Computed values

Calculations on the gas-phase reaction BMeCl2 → BMeCl + Cl with a collision-limit estimate on ωB97M-V//PBE0-D3(BJ) (remark: not checked against measurements) yield a log10 of an upper bound on the high-pressure rate constant in s⁻¹ (200 °C) of -39.3, a log10 of an upper bound on the high-pressure rate constant in s⁻¹ (300 °C) of -29.4 and a log10 of an upper bound on the high-pressure rate constant in s⁻¹ (400 °C) of -22.4.
Calculations on the gas-phase reaction PH2I → PH2 + I with a collision-limit estimate on r2SCAN-D4//PBE0-D3(BJ) (remark: not checked against measurements) yield a log10 of an upper bound on the high-pressure rate constant in s⁻¹ (200 °C) of -6.4, a log10 of an upper bound on the high-pressure rate constant in s⁻¹ (300 °C) of -2.5 and a log10 of an upper bound on the high-pressure rate constant in s⁻¹ (400 °C) of 0.2.
Calculations on the gas-phase reaction AsCl2(OEt) → AsCl2 + OEt with a collision-limit estimate on r2SCAN-D4//PBE0-D3(BJ) (remark: not checked against measurements) yield a log10 of an upper bound on the high-pressure rate constant in s⁻¹ (200 °C) of -12.1, a log10 of an upper bound on the high-pressure rate constant in s⁻¹ (300 °C) of -6.5 and a log10 of an upper bound on the high-pressure rate constant in s⁻¹ (400 °C) of -2.6.
With a collision-limit estimate on PBE0-D3(BJ), we obtain for the gas-phase reaction InMe2(CH2SiMe3) → InMe2 + CH2SiMe3 (remark: not checked against measurements) a log10 of an upper bound on the high-pressure rate constant in s⁻¹ (200 °C) of -9.2, a log10 of an upper bound on the high-pressure rate constant in s⁻¹ (300 °C) of -4.1 and a log10 of an upper bound on the high-pressure rate constant in s⁻¹ (400 °C) of -0.5.
With a collision-limit estimate on ωB97M(2)//PBE0-D3(BJ), we obtain for the gas-phase reaction Zr(OEt)4 → Zr(OEt)3 + OEt (remark: not checked against measurements) a log10 of an upper bound on the high-pressure rate constant in s⁻¹ (200 °C) of -30.6, a log10 of an upper bound on the high-pressure rate constant in s⁻¹ (300 °C) of -21.4 and a log10 of an upper bound on the high-pressure rate constant in s⁻¹ (400 °C) of -15.0.
With a collision-limit estimate on ωB97M(2)//PBE0-D3(BJ), we obtain for the gas-phase reaction Ge(CH2Ph)Cl3 → GeCl3 + CH2Ph (remark: not checked against measurements) a log10 of an upper bound on the high-pressure rate constant in s⁻¹ (200 °C) of -12.3, a log10 of an upper bound on the high-pressure rate constant in s⁻¹ (300 °C) of -6.6 and a log10 of an upper bound on the high-pressure rate constant in s⁻¹ (400 °C) of -2.6.
Calculations on the gas-phase reaction BH2(SiMe3) → BH2 + SiMe3 with a collision-limit estimate on PBE0-D3(BJ) (remark: not checked against measurements) yield a log10 of an upper bound on the high-pressure rate constant in s⁻¹ (200 °C) of -20.9, a log10 of an upper bound on the high-pressure rate constant in s⁻¹ (300 °C) of -14.2 and a log10 of an upper bound on the high-pressure rate constant in s⁻¹ (400 °C) of -9.5.
With a collision-limit estimate on PBE0-D3(BJ), we obtain for the gas-phase reaction GeMe3(CF3) → GeMe2(CF3) + Me (remark: not checked against measurements) a log10 of an upper bound on the high-pressure rate constant in s⁻¹ (200 °C) of -17.7, a log10 of an upper bound on the high-pressure rate constant in s⁻¹ (300 °C) of -11.4 and a log10 of an upper bound on the high-pressure rate constant in s⁻¹ (400 °C) of -6.9.
Calculations on the gas-phase reaction [AlMe2(NH2)]2 → 2 AlMe2(NH2) with a collision-limit estimate on ωB97M-V//PBE0-D3(BJ) (remark: not checked against measurements) yield a log10 of an upper bound on the high-pressure rate constant in s⁻¹ (200 °C) of -5.3, a log10 of an upper bound on the high-pressure rate constant in s⁻¹ (300 °C) of -1.0 and a log10 of an upper bound on the high-pressure rate constant in s⁻¹ (400 °C) of 2.1.
With a collision-limit estimate on CCSD(T)//PBE0-D3(BJ), we obtain for the gas-phase reaction SiF3(NEtMe) → SiF2(NEtMe) + F (remark: not checked against measurements) a log10 of an upper bound on the high-pressure rate constant in s⁻¹ (200 °C) of -57.7, a log10 of an upper bound on the high-pressure rate constant in s⁻¹ (300 °C) of -44.6 and a log10 of an upper bound on the high-pressure rate constant in s⁻¹ (400 °C) of -35.3.
With a collision-limit estimate on CCSD(T)//PBE0-D3(BJ), we obtain for the gas-phase reaction TiCp2H2 → TiCp2H + H (remark: not checked against measurements) a log10 of an upper bound on the high-pressure rate constant in s⁻¹ (200 °C) of -9.6, a log10 of an upper bound on the high-pressure rate constant in s⁻¹ (300 °C) of -5.1 and a log10 of an upper bound on the high-pressure rate constant in s⁻¹ (400 °C) of -1.9.
With a collision-limit estimate on ωB97M-V//PBE0-D3(BJ), we obtain for the gas-phase reaction Ru(C6H6)(cod) → Ru(cod) + C6H6 (cod: 1,5-cyclooctadiene) (remark: not checked against measurements; unsure, as CCSD(T) disagrees) a log10 of an upper bound on the high-pressure rate constant in s⁻¹ (200 °C) of -8.2, a log10 of an upper bound on the high-pressure rate constant in s⁻¹ (300 °C) of -3.4 and a log10 of an upper bound on the high-pressure rate constant in s⁻¹ (400 °C) of -0.1.
With a collision-limit estimate on ωB97M(2)//PBE0-D3(BJ), we obtain for the gas-phase reaction GeCl(NMe2)3 → GeCl(NMe2)2 + NMe2 (remark: not checked against measurements) a log10 of an upper bound on the high-pressure rate constant in s⁻¹ (200 °C) of -13.9, a log10 of an upper bound on the high-pressure rate constant in s⁻¹ (300 °C) of -7.9 and a log10 of an upper bound on the high-pressure rate constant in s⁻¹ (400 °C) of -3.7.
Calculations on the gas-phase reaction InH2(NEtMe) → InH2 + NEtMe with a collision-limit estimate on r2SCAN-D4//PBE0-D3(BJ) (remark: not checked against measurements) yield a log10 of an upper bound on the high-pressure rate constant in s⁻¹ (200 °C) of -7.7, a log10 of an upper bound on the high-pressure rate constant in s⁻¹ (300 °C) of -3.1 and a log10 of an upper bound on the high-pressure rate constant in s⁻¹ (400 °C) of 0.1.
With a collision-limit estimate on ωB97M-V//PBE0-D3(BJ), we obtain for the gas-phase reaction SiH3(OH) → SiH3 + OH (remark: not checked against measurements) a log10 of an upper bound on the high-pressure rate constant in s⁻¹ (200 °C) of -39.2, a log10 of an upper bound on the high-pressure rate constant in s⁻¹ (300 °C) of -29.3 and a log10 of an upper bound on the high-pressure rate constant in s⁻¹ (400 °C) of -22.4.
With a collision-limit estimate on ωB97M-V//PBE0-D3(BJ), we obtain for the gas-phase reaction AlCl2(NHMe) → AlCl2 + NHMe (remark: not checked against measurements) a log10 of an upper bound on the high-pressure rate constant in s⁻¹ (200 °C) of -27.4, a log10 of an upper bound on the high-pressure rate constant in s⁻¹ (300 °C) of -19.3 and a log10 of an upper bound on the high-pressure rate constant in s⁻¹ (400 °C) of -13.7.